Computed values

At the DFT-r2SCAN level, ordered Hf0.75Ti0.25Sb0.5As0.5 (space group P3m1) shows an absorptive part ε2 of the interband dielectric function averaged from 800 to 2500 nm of 34.

At the DFT-r2SCAN level, ordered Ba0.5Sr0.5GaSi (space group P63/mmc) shows an absorptive part ε2 of the interband dielectric function averaged from 800 to 2500 nm of 8.5.

According to DFT-r2SCAN, Zr6PdN (space group P-1) has an absorptive part ε2 of the interband dielectric function averaged from 800 to 2500 nm of 41.

According to DFT-r2SCAN, Zr4CuAg (space group P4/mmm) has an absorptive part ε2 of the interband dielectric function averaged from 800 to 2500 nm of 40.